With r2SCAN, from the Fermi surface, we obtain for Ta3Mo2Ni4 (I4/mmm, tetragonal) a mean intraband plasma frequency of 3.80 eV.
With DFT-r2SCAN, we obtain for TlY3F10 (Fm-3m, cubic) an E_f of -4.13 eV/atom.
With DFT-r2SCAN, we obtain for La2IrI2 (Amm2, orthorhombic) (spin polarization neglected) an E_f of -1.25 eV/atom.
Calculations on the TaRuSi (013) surface (Pnma, orthorhombic) with DFT-r2SCAN yield an E_surf of 2.63 J m-2.